Task: estimate the rev-vdW-DF2 result for CHC(C)O adsorbed on the Ru(10-15) surface.
Answer: d(C_ads–Ru_surf), shortest 1.98 angstrom, d(O_ads–Ru_surf), shortest 2.01 angstrom, length of the longest C-C bond within the adsorbed species 1.46 angstrom, d(C–H) in the adsorbate 1.11 angstrom and d(C–O) in the adsorbate 1.34 angstrom